Computed values

When the (100) surface of V5Al3 (I-4m2) (9.2 Å film) is calculated with DFT-PBEsol, the vacuum work function is 4.57 eV.
We ran HSE12 on the (100) surface of Fe2Pd8Ag (C2/m) (6.6 Å film) and found that its vacuum work function is 4.28 eV.